First-principles data

| compound | case | method | remark | shortest bond length Cl-W (to the surface) [Å] | longest bond length Cl-W (to the surface) [Å] | height above the adsorbate-free surface's top heavy atom [Å] |
|---|---|---|---|---|---|---|
| clean W(110) | Cl atom (bonded to 3 W of the surface) of the adsorbed product of the step SiH2Cl2 → SiH2Cl* + Cl*, surface coverage 0.88 nm⁻² | r2SCAN+rVV10 | the product may have lower forms | 2.50 | 2.57 | 1.9 |